When cubic MgAl2O4 (110) covered by rutile IrO2 (100) is calculated with r²SCAN+rVV10 (remark: this method failed a lab check: work of separation), the work of separation is 2.49 J/m2.